Calculated properties

formula  space group  system  functional  remark  result
MgV₂Ir₃Sb₃ (magnesium vanadium iridium antimonide)  Cc, no. 9  121Sb Mössbauer parameters  r2SCAN  -  mean isomer shift against InSb 2.83 mm/s
Yb-Pt-In compound YbPtIn  P-62m, no. 189  -  r2SCAN  -  shear modulus 33.2 GPa; Young's modulus 89.1 GPa; Poisson ratio 0.34; density 12.4 g/cm³; hydrostatic bulk modulus 93.6 GPa; universal anisotropy index 0.57
HoMnGe (holmium manganese germanide)  Pnma, no. 62  -  r2SCAN  4f moments left out  log moment slope with log volume 0.60; hydrostatic bulk modulus 83.6 GPa
FeNb₂Se₄ (iron niobium selenide)  C2/m, no. 12  -  r2SCAN  -  resistivity times mean free path along worst axis 125 ×10⁻¹⁶ Ω m²